Computed values

Formula  Space group  System  Method  Remark  Result
freestanding HfO2 membrane with (110) faces and 6 cation layers, derived from the tetragonal P42/nmc polymorph  -  indexed on a 3.6 × 3.6 × 5.2 Å cell, with 1 × (O replaced by 2 Cl) on each face per 26 Å² cell  PBEsol on r2SCAN+rVV10 geometries  not checked against measurements; the film left that phase as it relaxed, and what it became depends on the search; the bare film was held to its symmetry  E(products) − E(reactants) per O replaced by 2 Cl when the clean slab reacts with HCl and liberates H2O -2.051 eV
underdense amorphous InGaZnO4 of density 5.53 g/cm³  -  O atom (bonded to 3 In and 1 Zn at 1.95 to 2.46 Å), defect-free, quenched sample 1  r²SCAN  such values missed their lab check; a learned potential made the glass  ¹⁷O NMR quadrupolar coupling parameter C_Q 2.55 MHz; electric field gradient asymmetry parameter 0.89
NH2/NH-terminated amorphous Si3N4 (4.3 NH2/nm², 4.3 NH/nm²)  -  reaction [C2F3O2]* + HfCp(NMe2)3 → NMe2* + [C2F3O2]Hf(C5H5)(NMe2)2 (HfCp(NMe2)3 = (cyclopentadienyl)tris(dimethylamido)hafnium) at a full inhibitor layer of CF3COOH (bound by CF3COOH + NH2* → C2O2F3* + NH3; 3.4 per nm²), less one molecule per cell,, 1.16 nm² cell, gas at 10 Pa  transition-state theory on HSE06-D3(BJ)//r2SCAN+rVV10  not checked against measurements; a higher saddle may lie on the way; an unconfirmed saddle; its edge-sharing tetrahedra may be unusually reactive; one patch of a glass that a learned potential made; the slab has a lower form; with estimated vibrations  common logarithm of the net per-site reaction rate in s⁻¹ at 150 °C, competition from other reactions ignored -38.0; common logarithm of the net per-site reaction rate in s⁻¹ at 250 °C, competition from other reactions ignored -31.9; common logarithm of the net per-site reaction rate in s⁻¹ at 350 °C, competition from other reactions ignored -27.8
the gas-phase dissociative electron attachment e⁻ + SiH(NH2) → SiH⁻ + NH2  -  -  r2SCAN-D4//ωB97X-D3(BJ)  not checked against measurements  thermochemical threshold E_th(0 K) 2.89 eV
layered hexagonal (held flat) AlN with Mg on 12.5% of the cation sites and Zr on 12.5% of the cation sites  -  stress-free, one quasi-random Al36Mg6Zr6N48 cell  r2SCAN+rVV10  not checked against measurements  a-axis lattice constant 3.382 angstrom; c-axis lattice parameter 4.273 angstrom
splitting of the Si–O linkage of Si(NH2)2(OH)-OSiH3 (a molecular model of silicon oxynitride) by the OH⁻ anion in aqueous media  -  3 further explicit waters, etchant at 1 mol/L, associative path  ωB97M-V/C-PCM//B3LYP-D4  this method missed its lab check  reactant-complex free energy at 25 °C, referenced to the free reactants -4.1 kJ mol⁻¹; Gibbs energy of activation for TS1 measured from the separated reactants (Si-O formation and H transfer, 25 °C) 45.3 kJ mol⁻¹; ΔG_IM relative to the sum of the isolated reactants (adduct intermediate, T = 25 °C) 15.6 kJ mol⁻¹; ΔG(isolated reactants → transition state 2) for cleavage of the Si–O bond at 25 °C 35.3 kJ mol⁻¹; ΔG of the product complex vs. separated reactants (25 °C) 14.1 kJ mol⁻¹
the aqueous cleavage of the Si-O bond of Si(OSiH3)2Cl-OSiH3 (a cluster model of SiO2) by HF with H3O⁺  -  3 further explicit waters, etchant at 1 mol/L, its parts already together, associative path  PBE0-D3(BJ)/SMD//B3LYP-D4  this method missed its lab check  Δ‡G at 25 °C (greatest increase from the reactants or any preceding local minimum) 76.9 kJ mol⁻¹; lg(k/s⁻¹) per bond from Eyring theory at 25 °C and c(preassociated etchant) = 1 mol/L -0.7
In single atom on freestanding graphene with a one-hexagon pore whose 6 edge atoms are singly passivated by H  -  -  r2SCAN+rVV10  not checked against measurements  energy barrier for passing through the monolayer from the landing site 2.34 eV
Si0.5Ge0.5(100)-(2×1), with one H on each dimer atom  -  etch step (*Ge)2(*GeH)SiH + HF(g) → (*Ge)(*GeH)SiHF + *GeH (HF breaking the Si-Ge back bond), at the Si that starts bonded to H at 1.49, Ge at 2.38, Ge at 2.39 and Ge at 2.45 Å, whose 2.39 Å bond breaks, 1.22 nm² cell  transition-state theory on rev-vdW-DF2//r2SCAN+rVV10  r2SCAN+rVV10 missed its lab check on barriers; one random arrangement of the alloy  log₁₀[r(1 Torr, 25 °C)/s⁻¹] for reaction from the gas phase (r per free site) -17.3; log₁₀[r(1 Torr, 250 °C)/s⁻¹] for reaction from the gas phase (r per free site) -8.5; log₁₀[r(1 Torr, 600 °C)/s⁻¹] for reaction from the gas phase (r per free site) -3.7; log10 of the forward rate constant (s⁻¹) at 25 °C, starting from the adsorbed reactant -11.6; log10 of the forward rate constant (s⁻¹) at 250 °C, starting from the adsorbed reactant -1.6
vacancy-compensated Ca-doped Pca2₁ HfO2, Ca on 6.25% of cation sites and vacancies on 3.12% of O sites  -  (111) film at +2% biaxial strain, one quasi-random Hf30Ca2O62 cell, single domain, axis 1 the long one and 3 along the polarization as counted from fluorite  r²SCAN  not checked against measurements  second-order elastic constant C11 253 GPa; second-order elastic constant C22 358 GPa; second-order elastic constant C33 367 GPa; second-order elastic constant C23 110 GPa; second-order elastic constant C13 68 GPa; second-order elastic constant C12 93 GPa
aqueous cleavage of the Si-O bond of Si(OH)2-O in the ring Si(OH)2O(SiH2O)4 (a cluster model of SiO2) by H3PO4  -  3 further explicit waters, etchant at 1 mol/L, associative path  ωB97M-V/C-PCM//B3LYP-D4  this method missed its lab check  reactant-complex free energy at 25 °C, referenced to the free reactants 9.6 kJ mol⁻¹; G_rel of the 1st intermediate (adduct, T = 25 °C, referenced to separated reactants) 53.1 kJ mol⁻¹; G(TS2) − G(separated reactants) for H transfer at 25 °C 60.7 kJ mol⁻¹; free energy of intermediate 2 (an adduct) with respect to the isolated reactants at 25 °C 60.9 kJ mol⁻¹; Gibbs free energy of TS3 (Si-O bond cleavage) relative to the separated reactants at 25 °C 62.9 kJ mol⁻¹; ΔG of the product complex vs. separated reactants (25 °C) 22.0 kJ mol⁻¹
amorphous Al2O3 with 7.2×10¹⁴ OH/cm²  -  reaction O-H* + MoO2Cl2 → O-MoO2Cl* + HCl at a full inhibitor layer of hexafluoroacetylacetone (enol) (bound by Hhfac + OH* → C5HO2F6* + H2O; 2.7 per nm²), less one molecule per cell,, 1.11 nm² cell, gas at 10 Pa  transition-state theory on r2SCAN+rVV10  not checked against measurements; one patch of a glass that a learned potential made; the slab has a lower form; with estimated vibrations  common logarithm of the net per-site reaction rate in s⁻¹ at 250 °C, competition from other reactions ignored -0.7; common logarithm of the net per-site reaction rate in s⁻¹ at 400 °C, competition from other reactions ignored -1.1; common logarithm of the net per-site reaction rate in s⁻¹ at 550 °C, competition from other reactions ignored -1.4
Zr impurity replacing Hf at the 180° DW on (110) in the polar o-phase (Pca2_1) of Hf0.5Zr0.5O2  -  with the tetragonal pattern reversed and the polar layers in register, cations ordered in planes that alternate along c, charge 0, defect at (0.5, 0.5, 0) of the non-polar parent's cell, one defect per 74 Å² of wall  r2SCAN on r2SCAN+rVV10 geometries  not checked against measurements  E_b to the domain wall (positive if attractive) 0.025 eV; magnitude of the energy change of the defect from one domain to the other 0.001 eV
C6F5⁺ + CF3 + 2e⁻ channel in electron ionization of gas-phase C7F8  -  parent molecule: octafluorotoluene  r2SCAN-D4//ωB97X-D3(BJ)  a ground state's spin is unsure  thermochemical threshold E_th(0 K) 13.64 eV
anatase titanium dioxide  -  rhodium on the titanium site (Rh_Ti)  HSE06  -  nearest-neighbour distance d_NN of Rh (neighbour: O), charge +3 1.87 angstrom; displacement of Rh from the lattice site in charge state +3 0.03 angstrom; nearest-neighbour distance d_NN of Rh (neighbour: O), charge +2 1.88 angstrom; displacement of Rh from the lattice site in charge state +2 0.00 angstrom; nearest-neighbour distance d_NN of Rh (neighbour: O), charge +1 1.87 angstrom; displacement of Rh from the lattice site in charge state +1 0.05 angstrom
zinc-blende boron phosphide  F-43m  silicon interstitial (Si_i)  DD-RSH-CAM  -  nearest-neighbour distance d_NN of Si (neighbour: B), charge 0 1.87 angstrom